DFT results

MnCo3 [I4/mmm]
functional: r²SCAN
imaginary part of the dielectric constant due to interband transitions at 0.5 eV: 31
imaginary part of the dielectric constant due to interband transitions at 0.75 eV: 41
imaginary part of the dielectric constant due to interband transitions at 1 eV: 33
imaginary part of the dielectric constant due to interband transitions at 1.25 eV: 29
imaginary part of the dielectric constant due to interband transitions at 1.5 eV: 28
imaginary part of the dielectric constant due to interband transitions at 2 eV: 19

Y6BiP3S2 [C2/m]
functional: r²SCAN
abs(CQ) for S: 1.26 MHz
S NQR frequency ν_NQR (highest line): 0.634 MHz

AcNpO4(OH)2 [P-1]
functional: r2SCAN+SOC
VB spin splitting: 0.00 meV
α (VB spin splitting): 0.00 eV Å
spin-orbit-induced spin splitting in the conduction band: 0.00 meV
k-linear conduction-band spin-splitting coefficient: 0.00 eV Å

HfTiF6 [R-3m]
functional: r2SCAN+U
θCW: -11 K